r2SCAN+rVV10 predicts that the etch step (*Si)2(*SiCl)Si• + CHF3(g) → (*Si)2(*SiCl)SiF + CHF2(g) (the dangling bond taking F from CHF3) on Si(100)-(2×1), with one Cl on each dimer atom (1.18 nm² cell) (remark: not checked against measurements) has an E_ads = E(surface + reactant) − E(surface) − E(reactant) of -0.20 eV, an energy of the separated products relative to the separated reactants of -0.32 eV, a reaction energy from separated reactants to adsorbed products of -0.47 eV and an energy required to desorb the volatile reaction product of 0.15 eV.
r2SCAN+rVV10 gives the reaction O-H* + SiMe3(OEt) → O-SiMe2(OEt)* + CH4 (first ligand exchange) on a-SiO2 with 4.1 OH/nm² (1.45 nm² simulation cell) (remark: not checked against measurements; one patch of a glass that a learned potential made) an adsorption energy before reaction, E(adsorbed) − E(separated) of -1.06 eV, an overall reaction energy, from separated reactants to separated products of -1.68 eV, an E_rxn at the most stable site found (separated products vs. separated reactants) of -2.19 eV, a reaction energy from separated reactants to adsorbed products, before desorption of -1.82 eV and an energy needed to release the adsorbed product into the gas phase of 0.14 eV.
RPBE//r2SCAN+rVV10 predicts that the etch step (*GeH)(*Si)2SiF + HF(g) → (*GeH)(*Si)SiF2 + *SiH (HF breaking the Si-Si back bond) on Si0.5Ge0.5(100)-(2×1), with one H on each dimer atom (at the Si that starts bonded to F at 1.62, Si at 2.35, Si at 2.36 and Ge at 2.46 Å, whose 2.36 Å bond breaks, 1.22 nm² cell) (remark: not checked against measurements; one random arrangement of the alloy) has an E_ads = E(surface + reactant) − E(surface) − E(reactant) of -0.06 eV and a relative energy of the product (separated reactants = 0) of -0.47 eV.